- tetragonal IrPtNiAl3 (P4mm): MACE-MPA-0 (machine-learned potential) atomic volume 13 Å^3/atom
- La2Cu2GeSi (P4mm): r²SCAN density of electronic states g(E) within roughly 0.2 eV on either side of the Fermi level 0.451 states/eV per atom, direction-averaged ω_p 2.264 eV, bare in-plane plasma frequency ω_p,ab 2.646 eV, ħω_p,c 1.174 eV, (ρλ)_avg over directions 39.44 10⁻¹⁶ Ω m², (ρλ)_ab 31.06 10⁻¹⁶ Ω m²
- triclinic AuO2F6 (P-1), under 2 GPa: HSE06+D3(BJ) maximum atom-resolved spin moment 0.314 μ_B
- monoclinic Rb2BiSbO4 (C2): CHGNet 0.3.0+D3(BJ) (machine-learned potential) atomic volume 20 Å^3/atom